{"compound": "bare Au(111)", "system": "ordered monolayer of the alkyne C10H18 (R-C≡CH → RCC* + ½ H2, R = octyl), 4.58 molecules per nm², 1 per cell", "method": "optB88-vdW on rev-vdW-DF2 geometries", "remark": "not checked against measurements; without the herringbone reconstruction", "reaction energy per molecule (from the uncoated surface and the gas, negative if favourable) [eV]": -0.62}
{"compound": "bare TiN(100)", "system": "ordered monolayer of the alkyne C14H26 (R-C≡CH → RCC* + ½ H2, R = dodecyl), 3.2 molecules per nm², 2 per cell", "method": "BEEF-vdW on rev-vdW-DF2 geometries", "remark": "not checked against measurements", "reaction energy per molecule (from the uncoated surface and the gas, negative if favourable) [eV]": -0.90, "work function of the uncoated surface [eV]": 3.14}
{"compound": "clean Ir(111) single-crystal surface", "system": "ordered monolayer of the phosphonic acid C8H19O3P (R-PO(OH)2 → RPO3H* + ½ H2, R = octyl), molecules packed at 3.93 per nm², 1 to a cell", "method": "r2SCAN+rVV10 on rev-vdW-DF2 geometries", "remark": "not checked against measurements; a thicker slab probably binds a little more strongly", "reaction energy per molecule (from the uncoated surface and the gas, negative if favourable) [eV]": -2.16}
{"compound": "adsorbate-free monoclinic HfO2(001) surface", "system": "ordered monolayer of the thiol C12H10S (R-SH → RS* + H*, R = biphenyl-4-yl, H* on a surface anion), molecules packed at 2.53 per nm², 2 to a cell", "method": "BEEF-vdW on rev-vdW-DF2 geometries", "remark": "not checked against measurements; includes a rearrangement of the surface", "reaction energy per molecule (from the uncoated surface and the gas, negative if favourable) [eV]": -1.65}